Calculated properties

cubic HfTaNbCu intermetallic (F-43m), in the HfTaNbIr lattice by DFT-HSE06 => theoretical bandgap energy 0.00 eV
trigonal ZnBeSeTe (P3m1), pressurized to 1.5 GPa by DFT-r2SCAN => theoretical bandgap energy 1.91 eV
orthorhombic tin nitride Sn4N (Cmmm) by DFT (LDA) => theoretical bandgap energy 0.00 eV
tetragonal barium magnesium chromium oxide Ba2MgCrO6 (I4/mmm), in the Sr2MgCrO6 lattice by DFT-HSE06 => theoretical bandgap energy 1.73 eV